| formula | space group | system | functional | remark | electron affinity (EA) [eV] |
|---|---|---|---|---|---|
| rhombohedral ordered CdS0.6Te0.4(11-20) surface | R3m, rhombohedral | 6.4 Å thin film | HSE06 | - | 3.68 |
| Ba2SrFeO6 | I4/m | (100) surface, 8.8 Å film | r2SCAN | - | 4.45 |
| cubic MgCuP(110) surface | F-43m, cubic | 4.1 Å thin film | PBEsol | - | 3.11 |
| CaGeO3 perovskite(001) surface | Pnma, orthorhombic | 7.9 Å thin film | SCAN+rVV10 | - | 4.41 |
| PbPo | Fm-3m | (001) surface, 13.1 Å film | PBEsol | - | 3.82 |
| Pb3Sn2Se2Te3 | C2/m | (100) surface, 6.4 Å film | HSE06 | - | 4.16 |
| AgBSe2 | P-1 | sheet, 2 layers | r2SCAN+rVV10 | - | 4.07 |
| orthorhombic K2TlBr3(001) surface | Immm, orthorhombic | 13.9 Å thin film | r2SCAN | - | 1.20 |
| BaAlSnH | - | (11-20) thin film, roughly 11 angstroms thick, using the ordered phase's crystallographic axes, outermost hydrogen atoms replaced by fluorine | HISS | - | 3.26 |
| cubic Ra2TlTaO6(110) surface | Fm-3m, cubic | 6.0 Å thin film | r2SCAN | - | 4.88 |
| tetragonal CsTcO4(001) surface | - | 13.9 Å thin film | HSE06 | - | 3.21 |
| Ga2Al3N5 | I4/mmm | (001) surface, 10.3 Å film | HSE06 | - | 1.72 |
| rhombohedral CuSiAsS(11-20) surface | R3m, rhombohedral | 7.5 Å thin film | HISS | - | 4.58 |
| tetragonal MgAc2O4(100) surface | I4/mmm, tetragonal | 7.9 Å thin film | HISS | - | 1.20 |
| RbCl2F | P4/mmm | (110) surface, 14.0 Å film | EV93 | - | 3.10 |
| Cu2ZrS3 | - | Cu_S× (next to 3 Cu and 1 Zr) in a sheet, supercell of 36 atoms | r2SCAN+D3(BJ) | doubtful | 4.34 |
| stannite Ag2CdGeSe4 | I-42m | (100) surface, 11.7 Å film | r2SCAN | - | 5.04 |
| orthorhombic Rb2CuCl2Br2(001) surface | Cmce, orthorhombic | 10.7 Å thin film | LDA | - | 5.74 |
| orthorhombic ordered In0.8Ga0.2N(100) surface | Imm2, orthorhombic | 5.2 Å thin film | SOGGA | - | 4.47 |
| monoclinic ordered Rb0.2K0.8F(010) surface | C2/m, monoclinic | 7.6 Å thin film | HISS | - | 0.55 |
| pyrite-type MgTe2 | Pa-3 | (110) surface, 7.4 Å film | r2SCAN | - | 3.81 |
| Li2PtH6 | Fm-3m | (111) surface, 7.6 Å film | optB88-vdW | - | 2.94 |
| orthorhombic InAl2As3(100) surface | Pmn2_1, orthorhombic | 12.3 Å thin film | PBEsol | - | 4.19 |
| ordered Sc0.5Al0.5N | - | (001) thin film, t_film ≈ 8 Å, surface ∥ parent {100}_cubic, outermost Sc → Ga | HSE06 | - | 3.60 |
| monoclinic CoAlCl6 | C2, monoclinic | atomically thin sheet, 3-layer-thick film | HISS | - | 4.91 |
| rhombohedral Hf3N4(11-20) surface | R-3m, rhombohedral | 8.5 Å thin film | r2SCAN+SOC | - | 2.29 |
| rhombohedral ordered AlP0.4As0.4Sb0.2(11-20) surface | R3m, rhombohedral | 4.0 Å thin film | LDA | - | 3.83 |
| BeCN2 | I-4m2 | (100) surface, 14.8 Å film | LDA | - | 2.44 |
| ZnMoO4 | P21/c | (010) surface, 10.2 Å film | HSE06 | - | 3.42 |
| Ac2SnAt2 | - | atomically thin sheet | r2SCAN | - | 3.86 |
| monoclinic LiCrBr4 | P2/m, monoclinic | atomically thin sheet, 2-layer-thick film | HSE06 | - | 4.97 |
| monoclinic HfZrVS6 | Cm, monoclinic | atomically thin sheet, 2-layer-thick film | r2SCAN+D3(BJ) | doubtful | 6.15 |